Calculated properties

O dangling bond (backed by three Hf) with Cl in place of the O near the interface of amorphous HfO2 on monolayer MoS2, d_int = 1.5 Å (in a-HfO₂, from interface #2)
functional: HSE06+D3(BJ)
remark: one site in one model; not checked against measurements
passivation reaction energy (negative if exothermic) exchanging atoms with Cl2 molecules and O2 molecules (Fermi level at mid-gap of monolayer MoS2): -0.52 eV